DFT results

With ωB97X-D3(BJ), we obtain for the metathesis reaction GaH2(C2H5) + AlH3 → GaH3 + AlH2(C2H5) in the gas phase a length of the newly formed Ga–H bond in the first product of 1.57 angstrom, a Ga-H Mayer BO (bond formed, product 1) of 0.96, a net atomic charge of Ga in the first product by Hirshfeld partitioning of 0.40 e, a d(Al–C) of the new bond in the second product of 1.95 angstrom, a Mayer's bond order for the new aluminum-carbon bond in the second-listed product of 1.03 and a Hirshfeld charge at the Al center of the second product of 0.51 e.